Computed values

We ran strained cells' levels (r²SCAN, without spin-orbit coupling) on Zn2TeS (Cm, No. 8) and found that its DP constant for holes is 3.1 eV.
We ran strained cells' levels (r²SCAN, without spin-orbit coupling) on Sc2SeS2 (Immm, No. 71) and found that its DP constant for holes is 2.2 eV.